Simulation summary

180° domain wall lying on (11-20) in R3c LiNbO3, Y wall at +1% equibiaxial strain transverse to Ps by LDA on r²SCAN+rVV10 geometries (remark: not checked against measurements) => domain wall formation energy per unit area 112.9 mJ/m², domain-wall motion barrier per unit wall area 37.5 mJ/m²
InGaZnO4 quenched into the amorphous state at 270 K ps⁻¹, O atom (bonded to 1 Ga and 3 Zn; 2.93 Å from the defect) at an O vacancy (charge 0; the missing O was bonded to 2 Ga and 1 Zn; nearest metals Zn at 1.6 Å, Ga at 1.8 Å, Ga at 1.8 Å, Zn at 3.2 Å and In at 3.4 Å) by HSE06 on r²SCAN geometries (remark: such values missed their lab check; a learned potential made the glass; the sign means little, as η is near 1) => C_Q(¹⁷O) 2.39 MHz
V_O in an W(110)/m-HfO2(010)/W(110) stack, N = 9.4×10¹³ cm⁻², 1.3 Å from the electrode's outermost plane at interface 2, site with 1 Hf and 3 W bonds by HSE (remark: one site in one model; includes a wider rearrangement of the stack; not checked against measurements) => defect formation energy at the electrode Fermi level, referenced to O2 molecules 4.45 eV, ΔE_scav for O from this site to an interstitial position in the bulk-like part of the electrode (< 0 favourable) 5.10 eV, ΔE for O transfer from this site to the nearest interface (negative = exothermic) 0.36 eV
HfSiO4 (I41/amd), La on Hf's site, in its lowest form at each charge by r²SCAN (remark: not checked against measurements) => ΔV_rel (q = -1, EF = EV) 18.2 Å^3, relaxation volume in charge state -1 with the Fermi level at the conduction band minimum 14.3 Å^3, strain derivative of the defect formation energy, dE_f/dε, for biaxial tension in the (001) plane, q = -1, EF at the VBM -360 meV/%, dE^f/dε under [100] uniaxial tension, charge state -1, EF = EV -171 meV/%
Zn-substituted wurtzite BeO (50% cation-site substitution), fully relaxed Be24Zn24O48 supercell, one special quasi-random structure by GGA-PBEsol (remark: not checked against measurements) => clamped static relative permittivity perpendicular to the c axis 8.90, low-frequency dielectric constant for E ∥ c, clamped cell 9.74, high-frequency relative permittivity ε∞ perpendicular to c 3.84, out-of-plane optical dielectric constant (parallel to c) 3.94
cleavage of the Ga–As bond by aqueous OH⁻ in the GaCl2(H2O)-AsH2 cluster model of GaAs, hydrolysis in 1 M etchant with 3 extra explicit solvent waters by PBE0-D3(BJ)/SMD//B3LYP-D4 (remark: this method missed its lab check; includes the metal's uptake of water; the metal may hold too few waters) => ΔG(separated reactants → reactant complex) at 25 °C -61.2 kJ/mol, Gibbs energy of the first transition state relative to the separated reactants (Ga-As breaks, 25 °C) 49.2 kJ/mol, Gibbs energy of the intermediate relative to the separated reactants (with the bond broken and no new group other than water on the metal, 25 °C) 20.6 kJ/mol, ΔGPC relative to isolated reactants (T = 25 °C) -48.2 kJ/mol
monoclinic HfO2 (P21/c), interstitial Co, charge +2, spin 1/2, about Ci symmetry, nucleus: O with 4 Hf at 2.17 to 2.23 Å, 3.1 Å from the atom with the most spin, mean of 2 alike by r²SCAN on HSE06 geometries (remark: in a test radical the isotropic part was over 25% off the all-electron value) => ¹⁷O hyperfine coupling (Axx + Ayy + Azz)/3 -0.41 MHz, A_dip(¹⁷O) (A∥ = A_iso + 2A_dip) -0.59 MHz
planar-constrained hexagonal h-AlN with 33.3% of the cations replaced by Sc, on a wurtzite-phase (0001) template at +2% epitaxial strain, single quasirandom Al32Sc16N48 supercell by LDA (remark: not checked against measurements) => unit-cell parameter a 3.310 angstrom, unit-cell edge c 4.329 angstrom
atomic Cl adsorbed on bare In0.5Ga0.5As(110), coverage 0.69 per nm² by rev-vdW-DF2//r²SCAN+rVV10 (remark: the same calculation in r2SCAN+rVV10 missed its lab check; the alloy is an ordered stand-in) => adsorption energy (negative if bound) -2.59 eV, E(adsorbate/surface) − E(surface) − ½E(Cl2) -1.18 eV
hydrogen-terminated silicon (111) with one Si-H bond per top-layer atom, etch step (*Si)GeCl3 + H2O(g) → *SiH + GeCl3(OH)(g) (H2O breaking the last Ge-Si back bond), 1.15 nm² surface cell by r²SCAN+rVV10 => length of the newly formed Si–H bond in the product 1.50 angstrom
zincite (ZnO), substitutional F on the O site paired with a Zn-site vacancy (F_O–V_Zn), q = 0, S = 1/2, approximately C1 symmetry by HSE => sum of F atomic spin populations 0.00 electrons, sum of O atomic spin populations 0.98 electrons, sum of Zn atomic spin populations 0.02 electrons
planar-constrained hexagonal h-Al0.67Sc0.33N with 8.33% of the cations replaced by Y, fully relaxed Al28Sc16Y4N48 supercell, one special quasi-random structure by r²SCAN+rVV10 => effective coordination number of nitrogen 4.4, mean N bond length 2.039 angstrom
3C-GaP, gallium–phosphorus divacancy (V_Ga–V_P), charge +1, spin 1/2, about Cs symmetry, nucleus: Ga with 4 P at 2.34 to 2.41 Å, 5.77 Å from the atom with the most spin, mean of 2 alike by PBEsol on HSE06 geometries => site spin magnetisation (Voronoi-cell integration) 0.017 electrons
AlBr3 adsorbed on Al3Sc(111) exposing both Al and Sc atoms by rev-vdW-DF2 (remark: this method missed its lab check on binding energies) => ΔG_ads (harmonic approximation, 200 °C, 10 Pa) -0.79 eV, ΔG_ads (harmonic approximation, 300 °C, 10 Pa) -0.54 eV, ΔG_ads (harmonic approximation, 400 °C, 10 Pa) -0.29 eV
clean Ru(0001), reaction [C4H9S]* + HfCp(NMe2)3 → NMe2* + [C4H9S]Hf(C5H5)(NMe2)2 (HfCp(NMe2)3 = (cyclopentadienyl)tris(dimethylamido)hafnium) at a full inhibitor layer of butanethiol (bound by BuSH → C4H9S* + ½ H2; 5.7 per nm²), less one molecule per cell,, 1.57 nm² supercell by rev-vdW-DF2//r²SCAN+rVV10 (remark: not checked against measurements; from a constrained structure, not a true saddle) => transition-state energy relative to the separated reactants 4.75 eV, transition-state energy relative to the adsorbed state 5.35 eV
a-SiC:H with 42 at.% H (modeled as Si40C44H60), reaction Si-Si + HF → Si-F + H-Si of one molecule with one Si-Si bond, for one 2.21 Å bond taken as typical, with Si (coordinated to 3 C and 1 Si, at 88°, 100° and 115° to the bond) displaced from the attacked Si (coordinated to 1 H, 2 C and 1 Si) by r²SCAN+rVV10 (remark: this method missed its lab check on reaction energies; the glass is a bond-switching model; other bonds change too; the attacked bond doesn't fully break) => reaction energy relative to the gas-phase molecule and the pristine glass (negative = exothermic) -0.13 eV
zinc-blende InP, substitutional Pt on the In site (Pt_In) by HSE => closest platinum–phosphorus distance, charge state -2 2.34 angstrom, Pt off-site displacement, q = -2 0.03 angstrom
zinc-blende GeSi (F-43m), vacancy on Si's site, ordered model, charge +2, no free-carrier scattering, 1e20 defects/cm³ by r²SCAN + T-matrix and Boltzmann transport (remark: this method missed its lab check on dopants that give free carriers; the change in the bonds probably reaches beyond the atoms calculated; the real, disordered material conducts heat much less well; a lower structure may have been missed; this charge state may not be the stable one; rough, as an atom is too loosely held to be harmonic; sensitive to a small gap between the defect's levels) => loss of lattice thermal conductivity (LTC) at 300 K 82 %, additional thermal resistivity at 300 K 35 m K/kW
otherwise H-covered 4H-SiC(000-1), reaction CH3* → CH2* + H* (decomposition of an adsorbed fragment; the group's H moves to a surface C atom that is two bonds from its site) at two neighbouring top atoms (C-CH3 and bare C), 0.98 nm² surface cell by HSE06-D3(BJ)//r²SCAN+rVV10 (remark: not checked against measurements) => reaction energy -0.17 eV
clean Mo(110), reaction Mo(CO)6 → Mo(CO)5* + CO* (dissociative adsorption), 1.12 nm² surface cell by r²SCAN+rVV10 (remark: the saddle covers only a later part of the step) => transition-state interatomic distance of the Mo–C bond broken in the reaction 2.81 angstrom, lower bound on the TS imaginary frequency 102 cm-1
isolated neutral Y–Tl atom pair, lowest state identified, negative values mean the thallium end is negative by scalar-relativistic r²SCAN => μ(R = 1.4 Å) -5.55 D, μ(R = 1.5 Å) -4.95 D, μ(R = 1.6 Å) -4.34 D, μ(R = 1.8 Å) -3.37 D, μ(R = 2 Å) -2.79 D, μ(R = 2.2 Å) -0.72 D
amorphous SiO2 with one OH group to six Si (modelled as Si36O75H6), reaction Si-OH + HF → Si-F + H2O of one molecule with one Si-OH bond, at one 1.62 Å bond picked for a low transition state, with the attacked Si bonded to 4 O, and the leaving O to 1 H and 1 Si at an angle of 122° to the bond by r²SCAN on r²SCAN+rVV10 geometries (remark: the same calculation in r2SCAN+rVV10 missed its lab check on reaction energies; the glass is a bond-switching model; counted from a lower form of the glass) => ΔE_rxn (vs. free molecule + empty glass, by-product removed to the gas phase, negative = favourable) -0.31 eV
a-Si3N4 with 4.3 NH2/nm² and 4.3 NH/nm², reaction Mo(CO)6 → Mo(CO)5* + CO at a full inhibitor layer of HCOOH (bound by HCOOH + NH2* → CHO2* + NH3; 4.3 per nm²), less one molecule per cell,, 1.16 nm² supercell by rev-vdW-DF2//r²SCAN+rVV10 (remark: not checked against measurements; its edge-sharing tetrahedra may be unusually reactive; one patch of a glass that a learned potential made; the slab has a lower form) => transition-state energy relative to the separated reactants 0.85 eV, transition-state energy relative to the adsorbed state 1.39 eV, ΔETS = ETS(with inhibitor) − ETS(without inhibitor), best site on each surface 0.19 eV, ΔE_rxn (separated reactants → adsorbed products) 0.20 eV, reaction energy from the separated reactants to the separated products 0.44 eV
isolated slab of 6 cation layers cleaved from bulk brookite TiO2 parallel to (100), indexed with a = 9.2 Å, b = 5.4 Å, c = 5.1 Å, 1 × (3 O → 2 N) per face per 28 Å² cell by r²SCAN on r²SCAN+rVV10 geometries (remark: not checked against measurements; these methods wrongly put other TiO2 phases below rutile) => energy relative to the bulk rutile (P42/mnm) phase and free NH3 and H2O at 0 K 1077.8 meV per cation, relative energy of the corresponding bulk phase (bulk rutile, P42/mnm, taken as zero) -28.7 meV per cation